gaseous CoCp(PMe3), name: (cyclopentadienyl)(trimethylphosphine)cobalt
functional: ωB97M-V//ωB97X-D3(BJ)
remark: more diffuse functions might bind the anion more; the ion is at best metastable
Co 3d share of the extra electron's orbital in the relaxed anion: 59 %
Co 4s share of the extra electron's orbital in the relaxed anion: 16 %
C 2p share of the extra electron's orbital in the relaxed anion: 8 %
P 3p share of the extra electron's orbital in the relaxed anion: 6 %
share of the extra electron's orbital in the relaxed anion that lies outside the free atoms' occupied shells: 9 %
root-mean-square radius of the extra electron's orbital in the relaxed anion: 1.7 Å